When a neutral Se monovacancy (next to 3 Ga) in ordered In₀.₅Ga₀.₅Se in P6̄m2, no. 187 (32-atom cell, from the pure elements) is calculated with PBE+D3(BJ), the formation energy is 3.06 eV.
When a neutral Zr monovacancy in HfZrTiN₃ in P3m1, no. 156 (24-atom cell, from the pure elements) is calculated with DFT-PBEsol, the formation energy is 3.13 eV.
When a neutral S monovacancy (next to 3 Zr) in ordered Zr₀.₅Ti₀.₅S₂ in P3̄m1, no. 164 (24-atom cell, from the pure elements) is calculated with PET-OMat-S (machine-learned potential) (remark: doubtful: it includes the strain energy of another functional's geometry), the formation energy is 2.85 eV.
We ran PBEsol+D3 on a neutral Ge monovacancy (site 2 of 3) in ordered Ge₁.₅Si₁.₅N₄ in Pm, no. 6 (28-atom cell, from the pure elements) (remark: doubtful: it includes the strain energy of another functional's geometry) and found that its formation energy is 8.76 eV.
We ran DFT-PBE on a neutral Hf monovacancy in monoclinic hafnia in P2₁/c, no. 14 (24-atom cell, Hf-rich) and found that its formation energy is 16.49 eV.
When a neutral P monovacancy (next to 1 B) in GaAl₆BP₈ in P4̄2m, no. 111 (32-atom cell, from the pure elements) is calculated with DFT (LDA) (remark: doubtful: it includes the strain energy of another functional's geometry), the formation energy is 3.69 eV.
When a neutral O interstitial in AlSc4N5 in R-3m (40-atom cell, from the pure elements) is calculated with rev-vdW-DF2 (remark: doubtful: it includes the strain energy of another functional's geometry), the formation energy is 0.60 eV.
When a neutral Pt vacancy (next to 2 Pt, 6 Si and 2 Ti) in TiPtSi2 in Pm (32-atom cell, from the pure elements) is calculated with r2SCAN+rVV10 (remark: doubtful: it includes the strain energy of another functional's geometry), the formation energy is 3.38 eV.
When a neutral Mg-on-Ge antisite in Mg₂TiGeO₆ in R3, no. 146 (40-atom cell, from the pure elements) is calculated with SevenNet-0+D3(BJ) (machine-learned potential), the formation energy is 1.37 eV.
When a neutral Te-on-Sn antisite (3-fold site) in Sn₂GeSTe₂ in P3m1, no. 156 (24-atom cell, from the pure elements) is calculated with PET-OMat-S (machine-learned potential), the formation energy is 1.28 eV.
When a neutral Ga-on-Y antisite in YCoGa₅ in P4/mmm, no. 123 (28-atom cell, from the pure elements) is calculated with DFT (LDA) (remark: doubtful: it includes the strain energy of another functional's geometry), the formation energy is 3.84 eV.
We ran DFT (LDA) on a neutral Cu interstitial in Al4P3As in Amm2 (32-atom cell, from the pure elements) (remark: doubtful: it includes the strain energy of another functional's geometry) and found that its formation energy is 1.74 eV.